Fe<sub>4</sub>PtNi<sub>3</sub> (P4/mmm)
functional: PBEsol+DMFT
highest long-lived on-site d-electron moment in the paramagnetic (PM) phase: 2.358 Bohr magnetons
largest equal-time local magnetic moment of any d shell: 2.660 Bohr magnetons

NbB<sub>4</sub> (C2/m)
functional: PBEsol+DMFT
highest long-lived on-site d-electron moment in the paramagnetic (PM) phase: 0.074 Bohr magnetons
largest equal-time local magnetic moment of any d shell: 1.686 Bohr magnetons
m*/m<sub>band</sub>: 1.071

Fe<sub>3</sub>Co<sub>4</sub>Ge<sub>2</sub> (0001) surface (P-3m1), 14.8 Å film
functional: PBEsol+DMFT
highest long-lived on-site d-electron moment in the paramagnetic (PM) phase: 2.684 Bohr magnetons
largest equal-time local magnetic moment of any d shell: 2.818 Bohr magnetons

CrB-type MnB (001) surface, 4.4 Å film
functional: PBEsol+DMFT
highest long-lived on-site d-electron moment in the paramagnetic (PM) phase: 2.853 Bohr magnetons
largest equal-time local magnetic moment of any d shell: 3.176 Bohr magnetons

MnMoP2 (P63/mmc), (11-20) surface, 8.0 Å film
functional: PBEsol+DMFT
highest long-lived on-site d-electron moment in the paramagnetic (PM) phase: 1.142 Bohr magnetons
largest equal-time local magnetic moment of any d shell: 2.093 Bohr magnetons
m*/m<sub>band</sub>: 1.865

Ba<sub>2</sub>NbN<sub>3</sub> (001) surface (C2/c), 6.6 Å film
functional: PBEsol+DMFT
highest long-lived on-site d-electron moment in the paramagnetic (PM) phase: 0.000 Bohr magnetons
largest equal-time local magnetic moment of any d shell: 1.579 Bohr magnetons

WC-type MoC, boron dopant on a carbon site (BC), 1 in 18
functional: PBEsol+DMFT
highest long-lived on-site d-electron moment in the paramagnetic (PM) phase: 0.088 Bohr magnetons
largest equal-time local magnetic moment of any d shell: 1.711 Bohr magnetons

ScZrNi<sub>2</sub> (Fm-3m)
functional: PBEsol+DMFT
highest long-lived on-site d-electron moment in the paramagnetic (PM) phase: 0.083 Bohr magnetons
largest equal-time local magnetic moment of any d shell: 1.034 Bohr magnetons
m*/m<sub>band</sub>: 1.164

PtSnMoS6 (P312), sheet, 1 layer
functional: PBEsol+DMFT
highest long-lived on-site d-electron moment in the paramagnetic (PM) phase: 0.397 Bohr magnetons
largest equal-time local magnetic moment of any d shell: 1.904 Bohr magnetons

Heusler MnCo<sub>2</sub>Ge
functional: PBEsol+DMFT
highest long-lived on-site d-electron moment in the paramagnetic (PM) phase: 3.402 Bohr magnetons
largest equal-time local magnetic moment of any d shell: 3.582 Bohr magnetons

rhombohedral Ni3Se2 (R32), (0001) surface, 4.7 Å film
functional: PBEsol+DMFT
highest long-lived on-site d-electron moment in the paramagnetic (PM) phase: 0.317 Bohr magnetons
largest equal-time local magnetic moment of any d shell: 1.054 Bohr magnetons
m*/m<sub>band</sub>: 1.993

BaV<sub>2</sub>O<sub>6</sub> (C2/m), neutral oxygen monovacancy (v<sub>O</sub>) (site 2 of 3), 27-atom cell
functional: PBEsol+DMFT
highest long-lived on-site d-electron moment in the paramagnetic (PM) phase: 0.891 Bohr magnetons
largest equal-time local magnetic moment of any d shell: 1.635 Bohr magnetons

ZrPtSe<sub>2</sub>Te<sub>2</sub> (P-3m1), vanadium dopant on a platinum site, 1 in 4
functional: PBEsol+DMFT
highest long-lived on-site d-electron moment in the paramagnetic (PM) phase: 1.305 Bohr magnetons
largest equal-time local magnetic moment of any d shell: 2.219 Bohr magnetons

NbW4 (C2/m), (110) surface, 4.2 Å film
functional: PBEsol+DMFT
highest long-lived on-site d-electron moment in the paramagnetic (PM) phase: 0.098 Bohr magnetons
largest equal-time local magnetic moment of any d shell: 1.712 Bohr magnetons
m*/m<sub>band</sub>: 1.024

La<sub>3</sub>Rh<sub>2</sub>PtSn<sub>3</sub> (10-10) surface (P-62m), 6.5 Å film
functional: PBEsol+DMFT
highest long-lived on-site d-electron moment in the paramagnetic (PM) phase: 0.021 Bohr magnetons
largest equal-time local magnetic moment of any d shell: 1.155 Bohr magnetons
m*/m<sub>band</sub>: 1.017

Mn2CoAl (P4mm), (110) surface, 4.0 Å film
functional: PBEsol+DMFT
highest long-lived on-site d-electron moment in the paramagnetic (PM) phase: 3.738 Bohr magnetons
largest equal-time local magnetic moment of any d shell: 3.855 Bohr magnetons

WRhAl2 (Cmmm)
functional: PBEsol+DMFT
highest long-lived on-site d-electron moment in the paramagnetic (PM) phase: 0.057 Bohr magnetons
largest equal-time local magnetic moment of any d shell: 1.092 Bohr magnetons
m*/m<sub>band</sub>: 1.028

Sc<sub>3</sub>Pd<sub>2</sub> (100) surface (P4/mbm), 3.6 Å film
functional: PBEsol+DMFT
highest long-lived on-site d-electron moment in the paramagnetic (PM) phase: 0.002 Bohr magnetons
largest equal-time local magnetic moment of any d shell: 0.758 Bohr magnetons
m*/m<sub>band</sub>: 1.003

SrCuNiP<sub>2</sub> (I-4m2), silver dopant on a nickel site (AgNi), 1 in 5
functional: PBEsol+DMFT
highest long-lived on-site d-electron moment in the paramagnetic (PM) phase: 0.067 Bohr magnetons
largest equal-time local magnetic moment of any d shell: 0.949 Bohr magnetons

Hf3Ti3AlIn (Pmm2)
functional: PBEsol+DMFT
highest long-lived on-site d-electron moment in the paramagnetic (PM) phase: 0.239 Bohr magnetons
largest equal-time local magnetic moment of any d shell: 1.670 Bohr magnetons
m*/m<sub>band</sub>: 1.172

Cr3Mn3O8 (C2/m), Ta substituting for Cr (site 1 of 2), 1 in 6
functional: PBEsol+DMFT
remark: not the ground state
highest long-lived on-site d-electron moment in the paramagnetic (PM) phase: 4.829 Bohr magnetons
largest equal-time local magnetic moment of any d shell: 4.846 Bohr magnetons

WMo<sub>2</sub>S<sub>6</sub> (Cm)
functional: PBEsol+DMFT
highest long-lived on-site d-electron moment in the paramagnetic (PM) phase: 0.021 Bohr magnetons
largest equal-time local magnetic moment of any d shell: 1.722 Bohr magnetons

Fe6Co (R-3m), neutral Fe vacancy (next to 3 Co and 5 Fe), 28-atom cell
functional: PBEsol+DMFT
highest long-lived on-site d-electron moment in the paramagnetic (PM) phase: 1.926 Bohr magnetons
largest equal-time local magnetic moment of any d shell: 2.420 Bohr magnetons

Fe<sub>3</sub>Al<sub>4</sub> (C2/m)
functional: PBEsol+DMFT
highest long-lived on-site d-electron moment in the paramagnetic (PM) phase: 1.470 Bohr magnetons
largest equal-time local magnetic moment of any d shell: 2.106 Bohr magnetons